Calculated properties

| Crystal | Symmetry | Case | Method | Remark | Heat of formation [eV per atom] | experiment |
|---|---|---|---|---|---|---|
| V₃Ta₄C₇ | R-3m | - | r2SCAN | - | -0.64 | - |
| Ru3Co4Rh | Pmm2 | - | MACE-MPA-0 (machine-learned potential) | - | 0.10 | - |
| Li₄SSe | P4/mmm | - | PET-OMat-S+D3(BJ) (machine-learned potential) | - | -1.40 | - |
| Ba₂SiTe₄ | P2₁/m | - | HSE06 | - | -1.25 | - |
| Cu₂O (copper(I) oxide) | Pn-3m | - | PBEsol | - | -0.38 | formation enthalpy = -168.6 kJ/mol (cuprite, 298 K) |
| Ag2Au7Cu | Pm | - | PET-OMat-S (machine-learned potential) | - | -0.04 | - |
| Ga₂Zr₂Hf | P4/mbm | - | HSE06 | - | -0.59 | - |
| Cu₆Pt₇NiCo₂ | P1 | - | r2SCAN | - | -0.06 | - |
| Pt₂IrS₆ | C2/m | two-dimensional crystal, 1L nanosheet | rev-vdW-DF2 | - | -0.39 | - |
| Tl₂MgSiTe₄ | I-42m | - | r2SCAN+SOC | doubtful: it includes the strain energy of another functional's geometry | -0.45 | - |
| SnGe | P6₃/mmc | - | LDA | doubtful: it includes the strain energy of another functional's geometry | 0.04 | - |
| GaAl₅In₂Sb₂As₆ | Fmm2 | - | HSE06 | - | -0.45 | - |
| BiAu₃Ca₂ | P6/mmm | - | r2SCAN | - | -0.70 | - |
| Ga₂TeSe | P2/m | - | PET-MAD-S 1.6+D3(BJ) (machine-learned potential) | - | -0.55 | - |
| AuCuY₂Mg₃ | Amm2 | - | PBEsol | - | -0.33 | - |
| Ca2Cu3Zn | P63/mmc | - | HSE06 | doubtful: it includes the strain energy of another functional's geometry | -0.10 | - |
| scheelite-type YVO4 | I41/a | - | AM05 | doubtful: it includes the strain energy of another functional's geometry | -2.99 | - |
| Cu₂Pd₅NiMn₄ | I4/mmm | - | r2SCAN | - | -0.35 | - |
| V2IrC | R3m | - | r2SCAN | - | -0.63 | - |
| In₅Hf₆Sb | Cmmm | - | HSE06 | doubtful: it includes the strain energy of another functional's geometry | -0.23 | - |
| Bi₃Au₄Na₂Rb₆Sb | Cm | - | r2SCAN | - | -0.50 | - |
| Au6Ag2Zn3 | C2/m | - | r2SCAN+SOC | doubtful: it includes the strain energy of another functional's geometry | -0.14 | - |
| Zn₅AlY₄ | Amm2 | - | HSE06 | doubtful: it includes the strain energy of another functional's geometry | -0.41 | - |
| ZnV₂N | P6₃/mmc | - | AM05 | doubtful: it includes the strain energy of another functional's geometry | -0.84 | - |
| Au₅Rh₃Ti | Imm2 | - | r2SCAN | - | -0.17 | - |
| Po₂Bi₂S | R-3m | - | SG4 | doubtful: it includes the strain energy of another functional's geometry | -0.21 | - |
| Zn₂Au₃Cu₃Ba₈ | Fmm2 | - | TM | doubtful: it includes the strain energy of another functional's geometry | -0.19 | - |
| InSnSb | P63mc | - | PBEsol | - | -0.01 | - |
| MgBaSi | Pnma | - | LDA | - | -0.42 | - |
| NaKRbSb | F-43m | - | MS2 | doubtful: it includes the strain energy of another functional's geometry | -0.40 | - |
| Os₃RuP₂O₁₀ | C2/m | - | PBEsol | - | -1.02 | - |
| SiGeBi₆O₁₄ | C2 | - | PBEsol | - | -1.46 | - |